r²SCAN+rVV10 run on diamond(100)-(2×1):H, one H on each dimer atom, etch step (*C)2(*CH)CH + H(g) → (*C)(*CH)CH2 + *C• (H• breaking the C-C back bond), in-plane supercell area: 1.01 nm2 finished: bond length of the newly formed C–H bond in the product state = 1.10 Å